Calculated properties

O-deficient orthorhombic Pca2_1 Hf0.5Zr0.5O2 with uncompensated vacancies on 1.56% of the O sites, (111) film, in-plane biaxial strain +2%, a single quasi-random Hf16Zr16O63 configuration by DFT-r2SCAN (remark: not checked against measurements) → calculated band-gap energy (counting any defect levels) 1.78 eV
low-density a-InGaZnO4 (ρ = 5.24 g/cm³), Zn atom (bonded to 4 O; 3.06 Å from the defect) at interstitial H (charge -1; as H on metal; nearest metals Zn at 1.6 Å, Zn at 2.6 Å, Ga at 2.7 Å, Zn at 3.1 Å and In at 3.1 Å) by DFT-r2SCAN (remark: such values missed their lab check; a learned potential made the glass; usually not the lowest form at this charge) → electric quadrupole interaction constant C_Q(⁶⁷Zn) -24.4 MHz, EFG asymmetry parameter η 0.19
vacuum-separated Hf0.5Zr0.5O2 (001) slab containing 6 cation planes and constructed from the tetragonal structure (space group P42/nmc), indexed using lattice parameters 3.6, 3.6 and 5.2 Å, alternating planes of hafnium and zirconium, uptake of 2 NH3 per 26 Å² cell on each face by r²SCAN on r²SCAN+rVV10 geometries (remark: not checked against measurements) → energy of the uncleaved crystal above the bulk monoclinic phase (space group P21/c) 113.7 meV per cation
pristine TiN(100), reaction [C2H6N]* + Ru(EtCp)2 → EtCp* + [C2H6N]Ru(EtCp) (Ru(EtCp)2 = bis(ethylcyclopentadienyl)ruthenium) at a full inhibitor layer of bis(dimethylamino)dimethylsilane (bound by SiMe2(NMe2)2 → SiC4H12N* + C2H6N*; 1.1 per nm²), less one molecule per cell,, in-plane cell area 1.78 nm² by r²SCAN+rVV10 (remark: not checked against measurements; the separated products may be too high) → energy of the separated products relative to the separated reactants 2.44 eV
Σ61 (954)[-111] symmetric tilt grain boundary in fcc Cu by DFT-r2SCAN (remark: this method missed its lab check; a lower structure may exist) → specific grain boundary energy 0.884 J/m^2, excess volume per area, ΔV/A 0.22 angstrom
BBB/IrSi(011), Si-terminated, axes b < a < c by rev-vdW-DF2 → nearest-neighbour B_ads–Si_surf distance 2.02 angstrom, nearest-neighbour B_ads–Ir_surf distance 2.10 angstrom, maximum B-B bond length within the adsorbate 1.68 angstrom
N on O's site in amorphous In-Ga-Zn oxide (In:Ga:Zn = 3:1:2), at an O site originally bonded to Ga at 1.85 Å, Zn at 2.02 Å, Zn at 2.05 Å, In at 2.11 Å by DFT-r2SCAN (remark: a learned potential made the glass; not checked against measurements, and a related check on crystals missed; the RPA puts such levels lower in energy; one site in one model; includes a lasting rearrangement of the glass) → transition level ε(+1/-1) measured down from the CBM 0.25 eV
scission of CHOH* into HCO* and H* on the (011) face of PtSi terminated by Si (axes b < a < c) by RPBE//rev-vdW-DF2 (remark: not checked against measurements) → reaction energy with each species adsorbed separately -0.67 eV
hexagonal BN, magnesium-hydrogen pair (Mg_B–H_i), experimental lattice parameters, charge state 0, Cs symmetry by DFT-r2SCAN → bond length r(H–N) in the defect centre 1.022 angstrom, H···N distance from the defect H atom to the nearest acceptor it points toward 2.179 angstrom, net μ_spin 0 Bohr magnetons
OH-terminated amorphous SiO2 (4.1 OH nm⁻²), reaction OH* + AcOH → OAc* + H2O (AcOH = acetic acid), in-plane cell area 1.45 nm² by r²SCAN+rVV10 (remark: one patch of a glass that a learned potential made; the slab has a lower form) → bond distance of the new Si-O bond in the final state 1.66 angstrom
substitutional Y_Zr defect at the (010) 180° domain wall of Pca2_1 ZrO2, Pbca-like wall, tetragonal mode reversed, polar layers in registry, charge state -1, defect at (0, 0, 0) in the nonpolar parent cell, one defect per 54 Å² of wall by r²SCAN+rVV10 → shortest Y bond length at the most stable site at the domain wall 2.17 angstrom, Y Bader charge at the energetically favored wall site 2.25 e, shortest Y bond length in the preferred domain 2.16 angstrom, net atomic charge of Y from Bader analysis, preferred domain 2.25 e
the aqueous cleavage of the Si-N bond of Si(CH3)(OH)2-NHSiH3 (a cluster model of SiCN) by water (helped by H3PO4), 3 further explicit waters, etchant at 1 mol/L, associative path by ωB97M-V/SMD//B3LYP-D4 (remark: this method missed its lab check; ωB97M-V's Si-N barriers are far below those from measured etch rates) → Gibbs free energy of activation ΔG‡ at 25 °C for the greatest climb from the reactants or any previously reached minimum 44.4 kJ/mol, lg(k/s⁻¹) per bond from Eyring theory at 25 °C and c(etchant) = 1 mol/L 5.0, log_10 of the second-order transition-state theory rate constant per bond in M⁻¹ s⁻¹ (25 °C, dilute limit) 5.0